First-principles data

AlN (aluminum nitride), complex of boron replacing aluminum and a nitrogen-site vacancy, Cs-symmetric defect, net charge +1 by r2SCAN meta-GGA -> mean distance from B to 3 N neighbours (for the defect's B) 1.534 Å, net spin moment 0 μB